First-principles data

Task: estimate the r2SCAN meta-GGA result for ScBeZnMgNaSe5 [P1, triclinic].
Answer: net magnetic moment 0.00 μB per atom

Task: estimate the r2SCAN meta-GGA result for Sc3Nb3F20 [P1].
Answer: net magnetic moment 0.00 μB per atom